DFT results

O on N's site next to a vacancy of Ga in wurtzite GaN in P63mc (net spin 2 μB at charge 0 and 1 μB at charge -1) was studied in HISS (remark: the spin is unsure; from an extrapolated curve; such barriers missed their lab check, and real ones can be far lower), where its height of the crossing point above the initial-state minimum in the configuration coordinate diagram, electron capture at q = 0 equals 0.68 eV and its classical thermal barrier for hole capture from the 1D configuration-coordinate model, starting charge state -1 equals 0.56 eV.

V_C–Sc_Si in 4H-silicon carbide (on the hexagonal site of C and the quasi-cubic site of Si, net spin 0 μB at charge -1 and 1 μB at charge -2) was studied in DD-r2SCAN (remark: the spin is unsure; a lower electronic state was found; such barriers missed their lab check, and real ones can be far lower), where its height of the crossing point above the initial-state minimum in the configuration coordinate diagram, electron capture at q = -1 equals 0.02 eV and its electron capture barrier from Marcus theory (initial charge state -1) equals 0.03 eV.

Within HISS, As on Si's site next to interstitial Ni in diamond cubic Si in Fd-3m (net spin 0 μB at charge +1 and 1 μB at charge 0) (remark: the pair isn't bound at some charges; depends on the cell's size; from an extrapolated curve; such barriers missed their lab check, and real ones can be far lower) is found to have a height of the crossing point above the initial-state minimum in the configuration coordinate diagram, electron capture at q = +1 of 0.00 eV.